Simulation summary

SrIr2B2 (space group Fddd); DFT (r2SCAN); C44 78.3 GPa; C55 96.9 GPa; C66 84.8 GPa
MgHfIn2 (space group P4/mmm); DFT (r2SCAN); optical absorption per unit volume of a small spherical particle in water between 400 and 700 nm 12 μm²/μm³; optical absorption per unit volume of a small spherical particle in water between 700 and 1350 nm 5.4 μm²/μm³